Calculated properties

Q: What does r²SCAN shifted to the HSE06 gap give for KRhO2 (R-3m)?
A: The n⊥c (λ = 589 nm) is 2.52 and the refractive index nc at 589 nm is 2.11.

Task: estimate the r²SCAN+U shifted to the HSE06 gap result for BaMnIrO6 (P312).
Answer: n⊥c (λ = 589 nm) 2.72 and refractive index nc at 589 nm 2.32

Q: What does r²SCAN shifted to the HSE06 gap give for RbInMo2O8 (rubidium indium molybdate) (Pnma)?
A: The refractive index na at 589 nm is 1.94, the index of refraction for b-polarized light (589 nm) is 1.90 and the refractive index nc at 589 nm is 1.93.

Q: What does r²SCAN+rVV10 shifted to the HSE06 gap give for Cs2PdI3Br (Amm2)?
A: The refractive index na at 589 nm is 1.74, the index of refraction for b-polarized light (589 nm) is 2.17 and the refractive index nc at 589 nm is 2.10.